Calculations on an O atom (bonded to 2 Ga and 1 Zn; 2.95 Å from the defect) at interstitial H (charge -1; as H on metal; nearest metals Ga at 1.6 Å, Zn at 2.0 Å, Ga at 2.6 Å, Zn at 3.1 Å and In at 3.2 Å) in amorphous InGaZnO4 of low density (5.53 g/cm³) with LAK on r2SCAN geometries (remark: such values missed their lab check; a learned potential made the glass; usually not the lowest form at this charge; the sign means little, as η is near 1) yield a ¹⁷O QCC (C_Q) of 4.05 MHz.
Calculations on an O atom (bonded to 1 In, 1 Ga and 1 Zn; 3.54 Å from the defect) at an O vacancy holding one H (charge +1; as H on metal; the missing O was bonded to 2 In and 2 Zn; nearest metals Zn at 1.8 Å, In at 2.2 Å, Zn at 2.6 Å, In at 3.1 Å and Ga at 3.1 Å) in amorphous mixed oxide of indium, gallium and zinc in the atomic proportions 3:1:1 with r²SCAN (remark: such values missed their lab check; a learned potential made the glass) yield a ¹⁷O QCC (C_Q) of -2.74 MHz and a η (EFG) of 0.62.
With LAK on r2SCAN geometries, we obtain for an O atom (bonded to 4 In at 2.18 to 2.30 Å) in a-In-Ga-O (cation ratio In:Ga = 1:1) (quenched structure 4, no defects) (remark: such values missed their lab check; a learned potential made the glass) a ¹⁷O QCC (C_Q) of 4.19 MHz.
With HSE06 on r2SCAN geometries, we obtain for an O atom (bonded to 3 In; to 4 In without the defect; 3.11 Å from the defect) at an O vacancy holding one H (charge -1; as H on metal; the missing O was bonded to 3 In and 1 Ga; nearest metals In at 2.1 Å, Ga at 2.2 Å, In at 2.5 Å, In at 2.7 Å and In at 3.7 Å) in a-In-Ga-O (cation ratio In:Ga = 3:1) (remark: such values missed their lab check; a learned potential made the glass; it may ionize in a larger cell; metals trap two of the electrons, and in HSE06 such forms are almost never as stable as charge +1) a ¹⁷O QCC (C_Q) of 4.58 MHz.
Calculations on an O atom (bonded to 3 In and 1 Ga; 3.31 Å from the defect) at an O vacancy (charge 0; the missing O was bonded to 2 In and 2 Zn; nearest metals In at 1.6 Å, Zn at 1.8 Å, Zn at 2.1 Å, In at 2.3 Å and Ga at 3.7 Å) in amorphous In-Ga-Zn oxide (In:Ga:Zn = 5:1:6) with HSE06 on r2SCAN geometries (remark: such values missed their lab check; a learned potential made the glass) yield a ¹⁷O QCC (C_Q) of 2.39 MHz.
Calculations on an O atom (bonded to 1 In, 1 Ga and 1 Zn; 2.77 Å from the defect) at an O vacancy (charge 0; the missing O was bonded to 2 Ga and 1 Zn; nearest metals Ga at 1.4 Å, Ga at 1.4 Å, Zn at 2.1 Å, In at 3.1 Å and Zn at 3.2 Å) in amorphous In-Ga-Zn oxide (In:Ga:Zn = 1:1:2) with r²SCAN (remark: such values missed their lab check; a learned potential made the glass) yield a ¹⁷O QCC (C_Q) of 5.15 MHz and a η (EFG) of 0.21.
Calculations on an O atom (bonded to 3 In and 1 Ga; to 2 In and 1 Ga without the defect; 2.58 Å from the defect) at interstitial H (charge -1; as H on metal; nearest metals In at 1.8 Å, In at 2.6 Å, In at 3.2 Å, In at 3.4 Å and Ga at 3.4 Å) in amorphous mixed oxide of indium, gallium and zinc in the atomic proportions 1:2:1 with LAK on r2SCAN geometries (remark: such values missed their lab check; a learned potential made the glass; usually not the lowest form at this charge) yield a ¹⁷O QCC (C_Q) of 2.53 MHz.
Calculations on an O atom (bonded to 4 Zn; 3.59 Å from the defect) at an O vacancy holding one H (charge +1; as H on metal; the missing O was bonded to 1 In and 3 Zn; nearest metals Zn at 1.9 Å, Zn at 2.0 Å, In at 2.3 Å, Zn at 2.4 Å and Zn at 3.1 Å) in a-In-Zn-O (cation ratio In:Zn = 1:3) with r²SCAN (remark: such values missed their lab check; a learned potential made the glass) yield a ¹⁷O QCC (C_Q) of -1.32 MHz and a η (EFG) of 0.61.
With LAK on r2SCAN geometries, we obtain for an O atom (bonded to 2 In and 1 Ga at 1.82 to 2.19 Å) in amorphous In-Ga-Zn oxide (In:Ga:Zn = 1:1:4) (defect-free, quenched sample 1) (remark: such values missed their lab check; a learned potential made the glass) a ¹⁷O QCC (C_Q) of 3.91 MHz.
Calculations on an O atom (neighbours Zn at 1.98 Å (which has 4 O), In at 2.06 Å (5 O), In at 2.10 Å (5 O); 2.53 Å from the defect) at an O vacancy (charge 0; the missing O was bonded to 2 In and 2 Zn; nearest metals In at 2.0 Å, Zn at 2.0 Å, Zn at 2.1 Å, In at 2.4 Å and Zn at 3.4 Å) in a-In-Zn-O (cation ratio In:Zn = 1:2) with LAK on r2SCAN geometries (remark: such values missed their lab check; a learned potential made the glass; it may ionize in a larger cell) yield a ¹⁷O QCC (C_Q) of 5.22 MHz and a η (EFG) of 0.64.
Calculations on an O atom (bonded to 2 In and 2 Zn; 3.07 Å from the defect) at an O vacancy holding one H (charge -1; as H on metal; the missing O was bonded to 3 In and 1 Zn; nearest metals In at 1.7 Å, In at 2.0 Å, In at 2.3 Å, In at 3.5 Å and In at 3.9 Å) in amorphous mixed oxide of indium, gallium and zinc in the atomic proportions 10:1:1 with HSE06 on r2SCAN geometries (remark: such values missed their lab check; a learned potential made the glass; it may ionize in a larger cell; metals trap two of the electrons, and in HSE06 such forms are almost never as stable as charge +1) yield a ¹⁷O QCC (C_Q) of 1.18 MHz.
Calculations on an O atom (bonded to 3 In at 2.03 to 2.07 Å) in a-In-Zn-O (cation ratio In:Zn = 5:1) (quenched structure 2, no defects) with HSE06 on r2SCAN geometries (remark: such values missed their lab check; a learned potential made the glass) yield a ¹⁷O QCC (C_Q) of 5.68 MHz.